Al3InCo4 (Pmmm) | PET-OMat-S (machine-learned potential) | V/N 12.6 Å³/atom
SnNa2Br4 (Cmmm), neutral Sn self-interstitial (Sn_i), calculated in a cell of 28 atoms | DFT-HSE06 | calculated largest energy gap near the Fermi level 1.865 eV | calculated E_LUMO − E_HOMO 1.131 eV